DFT results

* TaO(PO4) (Pnma): DFT-HSE06 electronic dielectric constant 3.18, frequency of the lowest-lying optic mode at the zone centre 14 cm-1, highest phonon frequency at Γ with the non-analytical term correction 1271 cm-1
* Na2CoGeO4 (Pmn21, no. 31): HSE06, on the structure from r2SCAN+U electronic dielectric constant 2.81
* zircon-type ZrSiO4: DFT-HSE06 electronic dielectric constant 3.68, frequency of the lowest-lying optic mode at the zone centre 146 cm-1, highest phonon frequency at Γ with the non-analytical term correction 1110 cm-1 [lab value: electronic permittivity = 3.84 (zircon, at optical frequencies, approximate)]
* titanite-type CaAlSiO4F: r2SCANh electronic dielectric constant 2.72, frequency of the lowest-lying optic mode at the zone centre 94 cm-1, highest phonon frequency at Γ with the non-analytical term correction 1047 cm-1